DFT results

Task: estimate the PBE0@PBE result for a two-dimensional structure of BiSbO2Br2.
Answer: CBM depth below vacuum 4.35 eV

Q: What does PBEsol+D3(BJ) give for a two-dimensional structure of Al2TeSe (R3m) (4 layers) (remark: doubtful)?
A: The CBM depth below vacuum is 4.28 eV.

Task: estimate the PBEsol result for the (10-10) surface of HfSiO4 (P63mc) (5.1 Å film).
Answer: CBM depth below vacuum 3.04 eV

Q: What does PBE0@PBE give for the (110) surface of CsCl-type RbBr (8.6 Å film)?
A: The CBM depth below vacuum is 0.96 eV.